| Formula | Symmetry | Case | Method | Remark | Result |
|---|---|---|---|---|---|
| Zr₄Ti₄N₅ | P4̄m2 | C(N) (next to 2 Ti and 4 Zr), 10% C | DFT-LDA | - | density of states within about 0.4 eV of the Fermi level 0.596 states/eV per atom |
| Fe₂PtPd | Pmmm | - | PET-OMat-S (machine-learned potential) | without LO-TO splitting | highest zone-center phonon 255 cm-1 |
| MoB4 | Immm | (110) surface, 10.2 Å film | PET-OMat-S (machine-learned potential) | - | surface energy 1.9 J/m2 |
| ordered InSe₀.₇₅S₀.₂₅ | P3m1 | Cd(In) (site 2 of 4), 1 in 16 | PBE+D3(BJ) | - | lattice constant a 4.024 Å; lattice constant c 16.18 Å; mean distance from the doped site to its 4 nearest neighbours 2.674 Å; change in volume per atom -0.557 % |
| ordered Cs₀.₅Rb₀.₅I | R3̄m | Vac(Rb)×, 28-atom cell, from the pure elements | SevenNet-0 (machine-learned potential) | - | formation energy 2.4 eV |
| VMn7CN | P4/mmm | - | DFT-LDA | doubtful | formation energy -0.2 eV/atom |
| ordered W₀.₅Mo₀.₅Te₂ | P3̄m1 | Bi(Mo), 25% Bi | rev-vdW-DF2 | doubtful | net spin moment of the cell 0.096 μB; largest spin moment on one atom 0.031 μB |
| ordered GaAl₀.₅In₀.₅O₃ | R3 | - | GGA-PBE | - | density 5.981 g/cm³; mean distance to the nearest neighbour 1.955 Å; lattice constant a 5.127 Å; lattice constant c 13.80 Å; mean distance from Al to its 6 nearest neighbours 1.949 Å; mean distance from In to its 6 nearest neighbours 2.192 Å |